compound, space group, theory, result
spinel MgHo2Se4, -, r²SCAN+rVV10, average Bader volume of Ho 15.8 Å3; average Bader volume of Mg 7.1 Å3; average Bader volume of Se 38.2 Å3
TbHI2, "R3m, no. 160", r²SCAN+rVV10, average Bader volume of Tb 16.2 Å3; average Bader volume of H 8.2 Å3; average Bader volume of I 41.0 Å3
SnH2F4, "Cc, no. 9", r²SCAN+rVV10, average Bader volume of Sn 23.2 Å3; average Bader volume of H 0.9 Å3; average Bader volume of F 16.5 Å3
nickel monophosphide (NiP), "Cmc2_1, no. 36", DFT (r2SCAN), average Bader volume of Ni 10.0 Å3; average Bader volume of P 14.4 Å3